DFT (r2SCAN) run on AuFeZn6 in P4/mmm finished: shear modulus G = 34.5 GPa, E = 94.3 GPa, Poisson's ratio ν = 0.36, mass per unit volume = 9.56 g/cm^3, modulus of hydrostatic compression = 116 GPa, universal elastic anisotropy index = 2.3
DFT (r2SCAN) run on Al11Cu9Ni4 in Cmmm finished: plasma energy ħω_p = 4.36 eV, Fermi velocity v_F (rms) = 6.34 ×10⁵ m/s, product of resistivity and mean free path = 17.6 ×10⁻¹⁶ Ω m², ω_p,min = 3.80 eV, maximum plasma energy ħω_p = 4.93 eV, ρλ product along the best axis = 14.0 ×10⁻¹⁶ Ω m²
DFT (r2SCAN) run on As3Ca2Rh4Zn in P-4m2 finished: ΔH_f = -0.83 eV/atom
DFT (r2SCAN) run on PbLuCuSe2S in Cmcm finished: Pb 6s electron count per atom (filled states) = 2.0, VBM-referenced center of mass of the occupied Pb 6s partial DOS = -7.69 eV, Pb 6p electron count per atom (filled states) = 1.4, Lu 5d electron count per atom (filled states) = 2.0, Lu 4f electron count per atom (filled states) = 14, VBM-referenced center of mass of the occupied Lu 4f partial DOS = -4.68 eV
DFT (r2SCAN) run on Cs3F8Re in P63mc finished: separation of the two highest valence bands in the VBM spin channel = 0.00 eV, energy separation between the spin-up and spin-down valence-band maxima = 1.31 eV
r2SCAN shifted to the HSE06 gap run on GaNbO6Sr2 in C2/m finished: refractive index n (λ → ∞) = 2.05, optical dielectric constant = 4.20, n at 589 nm = 2.10, zero-frequency electronic birefringence Δn(0) = 0.008, birefringence (λ = 589 nm) = 0.008, V-number = 32
DFT (r2SCAN) run on ScSe in P63/mmc finished: interband part of Im ε(ω) at a photon energy of 0.5 eV = 13, interband part of Im ε(ω) at a photon energy of 0.75 eV = 25, interband part of Im ε(ω) at a photon energy of 1 eV = 28, interband part of Im ε(ω) at a photon energy of 1.25 eV = 14, interband part of Im ε(ω) at a photon energy of 1.5 eV = 12, interband part of Im ε(ω) at a photon energy of 2 eV = 11
r2SCAN+U run on CrCl2 in P21/c finished: ΔH_f = -1.35 eV/atom [lab value: CrCl2 (Pnnm): formation enthalpy -395 kJ/mol (standard enthalpy)]
r2SCAN + SOC run on FeMn2Se4 in C2/m finished: magnetocrystalline anisotropy K = 0.30 MJ/m³, magnetic anisotropy ΔE = 0.087 meV per magnetic atom, anisotropy field = 2.3 T, hardness parameter κ = 1.84, upper limit of the energy product = 22 kJ/m³, total spin magnetisation (μ₀M_spin) = 0.33 T
DFT (r2SCAN) run on Al2SnTi5 in I4/mmm finished: reflectance at a wavelength of 450 nm = 52 %, reflectance at a wavelength of 550 nm = 51 %, reflectance at a wavelength of 633 nm = 53 %, reflectance at a wavelength of 650 nm = 54 %
DFT (r2SCAN) run on ordered Sc2Ga2.5Al0.5 in P4/m finished: V_zz at the Sc nucleus = -2.80 ×10²¹ V/m², (V_xx − V_yy)/V_zz at the Sc site = 0.63, Sc NQCC (absolute value) = 14.9 MHz, highest zero-field quadrupole resonance frequency of the Sc nuclei = 3.06 MHz, V_zz at the Al nucleus = 0.05 ×10²¹ V/m², (V_xx − V_yy)/V_zz at the Al site = 0.00
r2SCAN+rVV10 run on Cl8H5N6O2P5 in P-1 finished: volume per atom = 17.6 A^3/atom